diamond cubic elemental silicon, Ni on a lattice site ($\mathrm{Ni_{Si}}$), q = +1, S = 1/2, approximately C_3v symmetry / DD-PBE0 on HSE06 geometries (remark: sensitive to the k-mesh) / N↑ − N↓ summed over all Ni atoms: 0.27 electrons / N↑ − N↓ summed over all Si atoms: 0.73 electrons